Calculations on the (111) surface of ZrB12 (Fm-3m) with r²SCAN yield a surface energy of 3.00 J/m2. With r²SCAN, we obtain for the (0001) surface plane of SiAs3 (R-3m) a surface energy of 0.03 J/m2. Calculations on the (11-2) surface plane of Cs2CdGeSe4 (C2/c) with r²SCAN+rVV10 yield a surface energy of 0.29 J/m2. Calculations on the (101) surface plane of WTc4Si3 (I4/mcm) with r²SCAN yield a surface energy of 2.13 J/m2. With r²SCAN, we obtain for the (111) surface of Zr5Mo (C2/m) a surface energy of 1.75 J/m2. With r²SCAN, we obtain for the (201) surface plane of Ta2WB2 (P4/mbm) a surface energy of 3.39 J/m2. Calculations on the (02-21) surface plane of PrNdW2N6 (R3) with r²SCAN yield a surface energy of 1.53 J/m2. With r²SCAN+rVV10, we obtain for the (010) surface plane of MgRu2O8 (P1) (remark: perhaps lowered by a distortion) a surface energy of 0.25 J/m2. Calculations on the (10-14) surface plane of NiSnO3 (R3c) with r²SCAN+U (remark: may be polar) yield a surface energy of 1.90 J/m2. With r²SCAN+rVV10, we obtain for the (001) surface plane of Y2HfS5 (Pnma) a surface energy of 0.70 J/m2. With r²SCAN, we obtain for the (110) surface plane of rock-salt GeS (remark: perhaps lowered by a distortion) a surface energy of 0.12 J/m2. With r²SCAN, we obtain for the (20-21) surface plane of ScIn3S6 (P-31c) a surface energy of 0.34 J/m2. With r²SCAN, we obtain for the (111) surface plane of Be3CrN4 (P-43m) (without spin polarization) a surface energy of 1.64 J/m2. With r²SCAN+rVV10, we obtain for the (100) surface plane of Ba4AgHgGeAs (P4/mmm) a surface energy of 0.64 J/m2. With r²SCAN+U, we obtain for the (310) surface plane of V2SiO4 (Fd-3m) a surface energy of 1.99 J/m2. With r²SCAN, we obtain for the (11-20) surface of CoBO3 (P-31c) (no spin) a surface energy of 1.72 J/m2. Calculations on the (110) surface plane of Ba8In8O19 (Cm) with r²SCAN yield a surface energy of 0.95 J/m2. With r²SCAN, we obtain for the (001) surface plane of Ca3WN3 (Cmcm) a surface energy of 0.72 J/m2. With r²SCAN, we obtain for the (110) surface plane of orthorhombic ZnGeN2 a surface energy of 1.80 J/m2. Calculations on the (105) surface plane of CoCu2Ga2 (I4/mmm) with r²SCAN yield a surface energy of 1.36 J/m2. With r²SCAN, we obtain for the (10-10) surface plane of Mo2Zn3Ga (P6_3/mmc) a surface energy of 1.82 J/m2. With r²SCAN, we obtain for the (103) surface plane of Cs4CaP (P4/nmm) (remark: perhaps lowered by a distortion) a surface energy of 0.14 J/m2. With r²SCAN, we obtain for the (001) surface plane of Sr3LaTi4N8 (P2_1/m) a surface energy of 0.81 J/m2. With r²SCAN, we obtain for the (102) surface plane of CdSiP2 chalcopyrite a surface energy of 0.83 J/m2. With GGA-PBEsol, we obtain for the (001) surface plane of Hf5Mo3O (P4/mmm) a surface energy of 1.49 J/m2. With r²SCAN+rVV10, we obtain for the (10-10) surface of SnSb2 (P-3m1) a surface energy of 0.56 J/m2. With r²SCAN, we obtain for the (112) surface plane of MnAg3 (Imma) a surface energy of 1.18 J/m2. With r²SCAN, we obtain for the (010) surface of HgAs2 (Pna21) a surface energy of 0.36 J/m2. Calculations on the (31-1) surface plane of Y4ZrRuRhN (C2) with GGA-PBEsol yield a surface energy of 1.44 J/m2. Calculations on the (20-1) surface plane of BiFeO3 (Cc) with r²SCAN+U yield a surface energy of 0.86 J/m2. Calculations on the (131) surface of PdPt4S5 (Cccm) with r²SCAN yield a surface energy of 1.00 J/m2. Calculations on the (210) surface plane of Ta2N (P4_2/mnm) with r²SCAN (remark: perhaps lowered by a distortion) yield a surface energy of 2.54 J/m2.